Simulation summary

crystal	case	method	remark	energy barrier per unit area for interlayer sliding [meV/Å²]	ideal interlayer shear strength [MPa]	2D elastic stiffness c11 (single layer) [N/m]	2D elastic stiffness c12 (single layer) [N/m]
bilayer of HfSSe (S-Hf-Se from the bottom) on HfSSe (Se-Hf-S from the bottom) sliding from AcB CaB to AcB AbC stacking	stacking written from the bottom layer up, anion sites capitalized	r2SCAN+rVV10	not checked against measurements	1.045	245	84.5	15.9